Q: What does r2SCAN with independent particles and r2SCANh's gap, at 800 nm give for HgZn5Si6As12 (I-4) (gap: own, wavelength: 800, thickness: 500)?
A: The refractive index at 800 nm, if that lies below the direct gap is 3.51 and the birefringence at 800 nm, if that lies below the direct gap is 0.027.